{"compound": "Zr2MnZn intermetallic", "space_group": "P4/mmm", "method": "DFT-HSE06", "remark": "without LO-TO splitting", "highest zone-center phonon frequency [cm-1]": 265}
{"compound": "In3BN2Sb2", "space_group": "Pm", "method": "BEEF-vdW", "density of states within about 0.2 eV of the Fermi level [states/eV per atom]": 0.173}
{"compound": "LiCdPS4", "space_group": "I-4", "method": "TASK", "hole mass (harmonic mean over directions) [m_e]": 1.158}
{"compound": "Zr3TiC2Sn2", "space_group": "P3m1", "method": "DFT-HSE06", "theoretical band gap [eV]": 0.00}
{"compound": "Rh3Pd", "space_group": "Imm2", "method": "DFT-PBEsol", "volume [Å³/atom]": 13.8}
{"compound": "Sc2AlGaN4", "space_group": "Pm", "method": "DFT (LDA)", "theoretical smallest direct gap [eV]": 2.686}
{"compound": "CaAsP2", "space_group": "P-1", "method": "PET-OMAD-S (machine-learned potential)", "shear modulus (Hill average) [GPa]": 28.54, "Young's modulus (Hill average) [GPa]": 72.20, "Poisson's ratio (Hill average)": 0.265, "longitudinal speed of sound in a polycrystal [km/s]": 5.028, "transverse speed of sound in a polycrystal [km/s]": 2.844, "elastic Debye temperature [K]": 342.3}
{"compound": "Fe3CoPdNi intermetallic", "space_group": "P3m1", "method": "WC", "density of states within about 0.2 eV of the Fermi level [states/eV per atom]": 0.804, "spin polarisation near the Fermi level [%]": -51.64, "largest spin moment on one atom [μB]": 2.665}